crystal & symmetry & functional & remark & result \\
\hline
scheelite-type BaWO₄ & - & HSE06 & - & computed band gap 5.84 eV \\
tetragonal Fe₅Ni & P4/mmm, no. 123 & PBEsol & not the ground state & frequency of the lowest Γ-point optical mode (negative values denote imaginary frequencies) 82.86 cm-1 \\